(210) cubic lanthanum titanium trioxide surface in Pm-3m, cubic, TiO2-terminated, with LaO beneath | r2SCAN meta-GGA | work function 2.2 eV
Tl2UO2S2 in C2/m, monoclinic | r2SCAN+rVV10 | calculated layer band gap 1.10 eV | calculated layer least direct gap 1.19 eV | calculated layer band gap with spin-orbit coupling 0.84 eV
BaSc2Si3O10 in P2_1/m, monoclinic, Al on the Si site, 2e site (0.43, 0.25, 0.01) | HSE06 hybrid DFT (remark: further charges may be stable) | transition level above valence band (0/-1) 0.64 eV | transition level below conduction band (0/-1) 6.20 eV
Si5O(PO4)6 in R-3, S on O's site, site 18f at 0.02 0.82 0.41 | r2SCAN with HSE06 band edges (remark: further charges may be stable) | unpaired electrons (charge +1) 1 | unpaired electrons (charge 0) 0.00
AuGaS2 in Cc, N on S's site, site 4a at 0.26 0.17 0.77, in the growth that favours it most | r2SCAN with HSE06 band edges (remark: further charges may be stable) | formation energy with Fermi level at valence band top (charge 0) 3.18 eV | formation energy with Fermi level at valence band top (charge -1) 3.60 eV
Bi12Ge0.667Sn0.333O20 in I23, cubic, random mixed crystal | r2SCAN meta-GGA | mixing energy 0.2 meV/atom | interaction parameter 0.023 eV per shared site | density 9.09 g/cm³ | volume above Vegard's law 0.0 %
(YxCa1−x)2Ru2O7 (x = 0.25) in Fd-3m, cubic, random mixed crystal | r2SCAN meta-GGA | energy of formation -2.1 eV/atom
(10-11) YHf2N3 surface in P-3m1, trigonal, N-terminated, with Hf, N and Hf beneath | r2SCAN meta-GGA | work function 3.3 eV
Ba9Sn3N2 in P-3m1, (10-11) surface, ending in half a plane of Ba6N2 over Ba | r2SCAN meta-GGA | surface energy 0.5 J/m2
(110) NaCl-type tin arsenide surface, SnAs-terminated, with SnAs beneath | r2SCAN meta-GGA | surface energy 0.5 J/m2
feldspar-type SrGa2Si2O8, antisite Ga on the Si sublattice, site (0.14, 0.42, 0.9), multiplicity 8, Wyckoff letter f | r2SCAN with HSE06 band edges (remark: From another starting structure this defect rearranged the whole cell, so a lower form exists, its energies are upper limits, and its levels may be wrong) | unpaired electrons (charge +2) 1 | unpaired electrons (charge +1) 0.00 | unpaired electrons (charge 0) 1 | unpaired electrons (charge -1) 0.00
YCuSe2 in C2/m, monoclinic, Pm on the Y site, in the growth environment that most promotes this defect | r2SCAN with HSE06 band edges | formation energy with Fermi level in mid gap 0.18 eV
(01-12) Li3Al2 surface in R-3m, rhombohedral, terminated by a half-occupied layer of Li, with Li and Al beneath | r2SCAN meta-GGA | outer atoms move out from slab middle (Li) -0.24 Å
Li2SnSe3 in Cc, monoclinic, interstitial Se | r2SCAN+rVV10 with HSE06 band edges | unpaired electrons (charge +2) 0.00 | unpaired electrons (charge +1) 1 | unpaired electrons (charge 0) 0.00 | unpaired electrons (charge -2) 0.00
CdAl4Sb4S in R3m, rhombohedral, antisite Sb on the S sublattice | DD-RSH-CAM | transition level above valence band (0/-1) 0.05 eV | transition level below conduction band (0/-1) 1.40 eV
CdBeSe2 in Pna2_1, orthorhombic, antisite Se on the Cd sublattice, in the growth environment that most promotes this defect | r2SCAN with HSE06 band edges | formation energy with Fermi level in mid gap 1.49 eV